Computed values

gaseous Ga(CH2tBu)Cl2, name: dichloro(neopentyl)gallium | G0W0@ωB97X-D3(BJ)//ωB97X-D3(BJ) | binding energy of occupied level 1 (counted from the highest, with levels of like energy grouped): 10.6 eV
gaseous SiCl2(C2H4), name: dichloro(ethylene)silicon | G0W0@ωB97X-D3(BJ)//ωB97X-D3(BJ) | binding energy of occupied level 1 (counted from the highest, with levels of like energy grouped): 9.7 eV | binding energy of occupied level 2 (counted from the highest, with levels of like energy grouped): 11.1 eV | binding energy of occupied level 3 (counted from the highest, with levels of like energy grouped): 12.1 eV | binding energy of occupied level 4 (counted from the highest, with levels of like energy grouped): 12.4 eV | binding energy of occupied level 5 (counted from the highest, with levels of like energy grouped): 13.1 eV | binding energy of occupied level 6 (counted from the highest, with levels of like energy grouped): 13.3 eV